Simulation summary

Q: What does vdW-DF2 give for ZrCl4 on clean Ir(111) (associative (non-dissociative) adsorption at 0.98 nm⁻²)?
A: The shortest bond from adsorbate Zr to surface Ir is 2.60 Å.